Simulation summary

crystal; space group; system; theory; remark; result
ZnGaInO₄; P2/m; Al-O pair (Al_Zn–Oᵢ), Ga and Zn ordered in rows, charge 0, spin 1/2, about C1 symmetry, nucleus: O with 2 Ga at 1.83 to 1.88 Å and 2 Zn at 2.05 to 2.25 Å, 2.49 Å from the atom with the most spin; HSE06 hybrid DFT; this charge is never the stable one; p contribution to the site's PAW-sphere spin magnetisation 0.021 electrons
SiPh(OMe)3 adsorbed on amorphous SiO2 with 4.1 F per nm²; -; coverage 0.69 per nm², intact; RPBE-D3//r²SCAN+rVV10; "not checked against measurements; one small patch, and a learned potential made the glass; the surface is metastable, as it has a lower form"; binding energy to the surface (negative if bound) -0.71 eV